Calculated properties

chlorine on the (111) surface of silicon was studied in PBEsol (remark: counted from the hydrogen-terminated face), where its added surface stress equals -0.215 N/m.
Pa3PbB [Pm-3m] was studied in r2SCAN+rVV10, where its volume equals 23.3 Å³/atom.
Ce:{Ca8Lu3Y1}[Hf8](Al12)O48 was studied in ΔSCF with PBEsol, where its emission energy equals 2.844 eV.
Within r²SCAN, CdZn26S27 [#216] is found to have a density of 4.17 g/cm³, an energy above competing phases of 4 meV/atom and a cohesive energy of 3.18 eV/atom.
Cu3Zn2S4 [Pm] was studied in r²SCAN, where its density equals 4.69 g/cm³, its energy above competing phases equals 30 meV/atom, its cohesive energy equals 3.49 eV/atom and its states at Fermi level equals 0.31 per eV per atom.
Within r2SCAN-D4, Cu on Ga in FER-type silica with 0 Ge is found to have a binding of N2 of 78.4 kJ/mol, a binding of CO2 of 47.1 kJ/mol, a density of 1.98 g/cm³ and a largest sphere that passes of 3.9 Å.
Within PBE, the fluorite-type cobalt disilicide (331) surface [#225] (no spin) is found to have a surface energy of 1.64 J/m2.
Within r²SCAN, LiCuNb2S4 [#166] is found to have a density of 4.72 g/cm³, an energy above competing phases of 44 meV/atom and a cohesive energy of 4.98 eV/atom.
RuSi (B2) (Si richness: 1) was studied in VASP (PBEsol), where its mean work function equals 5.07 eV, its spread of the work function equals 14 meV and its mean surface stress equals 4.94 N/m.
LiTiON [#164] was studied in r2SCAN+rVV10, where its formation energy equals -2.00 eV/atom.
Within DD-r2SCANH, alpha-dicalcium pyrophosphate is found to have an excess of the least direct gap over the band gap by DD-r2SCANH of 0.00 eV.
Within PBE, the iron disilicide (20-1) surface [#12] is found to have an adsorption energy of C by PBE of 1.29 eV.
Within r²SCAN, BaSrAl4 [#44] is found to have a formation energy of -0.29 eV/atom.
molybdenum borosilicide [#140] was studied in r²SCAN, where its net magnetic moment equals 0.00 μB/atom.
CaBeZnAs2 [#10] was studied in r2SCAN+rVV10, where its theoretical band gap equals 0.68 eV.
the CrB-type vanadium monoboride (130) surface [#63] was studied in r²SCAN, where its surface energy equals 4.06 J/m2.
Within r2SCAN+rVV10, LiMgVO4 [Cmcm] is found to have a density of 3.27 g/cm³, an energy above competing phases of -5 meV/atom and a cohesive energy of 5.59 eV/atom.
Within our DFT code (PBE), the Rh3Ag/Ru(0001) slab strained by +1.5% and held at 200 °C is found to have a d-band centre of -1.81 eV, a lowest exchange energy with the second layer of 0.67 eV, a C-O stretch of atop CO of 2010 cm⁻¹, a desorption temperature of 531 K and a CO coverage of 0.50 ML.
Within PBE, cubic Laves phase MgCu2 is found to have a net magnetic moment of 0.00 μB/atom.
NiAl (B2) (Al richness: 1) was studied in PBE surface energies in the Wulff construction, where its share of {100} facets equals 2.36 %.
Within VASP (PBE, rigid bands), the H–Si2Ge1–H film (ε = +0.5%, ns = 1.7×10¹³ cm⁻²) is found to have a Stark shift of the gap of -98 meV.
AcMgI [P-3m1] was studied in vdW-DF-cx, where its density equals 5.34 g/cm³ and its states at Fermi level equals 0.71 per eV per atom.
LaRuPO [#129] was studied in PBE, where its formation energy equals -2.06 eV/atom.
Within PBE, OsRh3 [#166] is found to have a volume of 14.1 Å³/atom.